{"compound": "R-niobium(V) oxide", "system": "(001) in-plane biaxial strain of +2%, no out-of-plane cell relaxation", "method": "DFT (PBE)", "remark": "doubtful: the pseudopotential, basis or grid may have caused an error", "mean distance to the nearest neighbour [Å]": 1.864, "shortest distance from Nb to its first shell of neighbours [Å]": 1.760, "longest distance from Nb to its first shell of neighbours [Å]": 2.275}
{"compound": "TaSbO₅", "space_group": "Pmmm", "method": "DFT-LDA", "remark": "doubtful: it includes the strain energy of another functional's geometry", "energy relative to the Pmma order [meV/atom]": 17.12}
{"compound": "ZrReSe4", "system": "sheet, on the lattice of MoReSe4", "method": "PBEsol+SOC", "density of states within about 0.2 eV of the Fermi level [states/eV per atom]": 0.668}
{"compound": "ordered Hf₀.₂₅Zr₀.₇₅O₂", "space_group": "Pm", "system": "(001) biaxial strain, ε = -2.4%", "method": "DFT (PBEsol)", "longest distance from Zr to its first shell of neighbours [Å]": 2.197, "strain normal to the (001) plane [%]": 2.156}